ZnPt2Ge2 (space group P-3m1), at 4 GPa by HSE03 => density of states within about 0.2 eV of the Fermi level 0.258 states/eV per atom
Ag2Cu4Al (space group R3m) by DFT-r2SCAN => density of states within about 0.2 eV of the Fermi level 0.274 states/eV per atom